We ran RPBE + defect scattering theory on a Si vacancy in Ru2Si (Pnma) (remark: not checked against measurements) and found that its average residual resistivity per at.% over crystal directions, dilute limit is 35.1 μΩ cm per at.%.
When substitutional Co in elemental tantalum (Im-3m) is calculated with PBEsol + defect scattering theory (remark: it's magnetic in only some functionals), the dρ_0/dc (c → 0) is 2.87 μΩ cm per at.%.
We ran RPBE + defect scattering theory on a P interstitial defect in nickel disilicide (Fm-3m) (remark: not checked against measurements; the real crystal may never be dilute in its defects) and found that its dρ_0/dc (c → 0) is 18.1 μΩ cm per at.%.
When F on Al's site in RhAl (Pm-3m) is calculated with RPBE + defect scattering theory (remark: not checked against measurements; may not be converged with the cell's size), the dρ_0/dc (c → 0) is 9.78 μΩ cm per at.%.
When a Ru-on-Al substitution in CuAl (C2/m) (Al site, Wyckoff position 2d, β = 125°) is calculated with RPBE + defect scattering theory (remark: not checked against measurements), the average residual resistivity per at.% over crystal directions, dilute limit is 22.3 μΩ cm per at.%.
We ran PBEsol + defect scattering theory on a F interstitial defect in IrAl (Pm-3m) (remark: not checked against measurements; may not be converged with the cell's size; spin-orbit coupling would change it) and found that its dρ_0/dc (c → 0) is 13.0 μΩ cm per at.%.
We ran r2SCAN + defect scattering theory on Lu on the Si site in lutetium monosilicide (Cmcm) (remark: not checked against measurements) and found that its average residual resistivity per at.% over crystal directions, dilute limit is 89.2 μΩ cm per at.%, its specific residual resistivity along the a axis (dilute limit) is 161 μΩ cm per at.%, its dilute-limit defect resistivity per at.% for current along b is 88.3 μΩ cm per at.% and its dilute-limit defect resistivity per at.% for current along c is 18.6 μΩ cm per at.%.
We ran LAK + defect scattering theory on substitutional Cr in wolfram (Im-3m) (remark: spin-orbit coupling would change it) and found that its dρ_0/dc (c → 0) is 0.508 μΩ cm per at.%.
We ran LAK + defect scattering theory on an Al-on-Ru substitution in ruthenium monosilicide (Pm-3m) (remark: not checked against measurements) and found that its dρ_0/dc (c → 0) is 3.54 μΩ cm per at.%.
When a B interstitial defect in copper dialuminide (I4/mcm) is calculated with r2SCAN + defect scattering theory (remark: not checked against measurements), the average residual resistivity per at.% over crystal directions, dilute limit is 6.30 μΩ cm per at.%, the specific residual resistivity along the a axis (dilute limit) is 6.11 μΩ cm per at.% and the dilute-limit defect resistivity per at.% for current along c is 6.67 μΩ cm per at.%.
We ran PBEsol + defect scattering theory on a F interstitial defect in iridium (Fm-3m) and found that its dρ_0/dc (c → 0) is 5.26 μΩ cm per at.%.
We ran PBEsol + defect scattering theory on Ge on Si's site in TiSi2 (Cmcm) (the 4c Si site whose nearest neighbor is Si at 2.38 Å) (remark: not checked against measurements) and found that its average residual resistivity per at.% over crystal directions, dilute limit is 0.516 μΩ cm per at.%.
We ran PBEsol + defect scattering theory on W on the Si site in pentatungsten trisilicide (I4/mcm) (Wyckoff position 8h, occupied by Si) (remark: not checked against measurements; spin-orbit coupling would change it) and found that its average residual resistivity per at.% over crystal directions, dilute limit is 55.1 μΩ cm per at.%.
We ran RPBE + defect scattering theory on a S interstitial defect in moly disilicide (I4/mmm) (remark: not checked against measurements; only the initial slope, as a whole at.% may add far less; may not be converged with the cell's size; a host atom left its site as it relaxed) and found that its average residual resistivity per at.% over crystal directions, dilute limit is 204 μΩ cm per at.%.
When off-center H on the Al site in Mo3Al (Pm-3n) is calculated with RPBE + defect scattering theory (remark: not checked against measurements), the dρ_0/dc (c → 0) is 4.96 μΩ cm per at.%.
We ran r2SCAN + defect scattering theory on substitutional Zr in gold (Fm-3m) and found that its dρ_0/dc (c → 0) is 11.6 μΩ cm per at.%.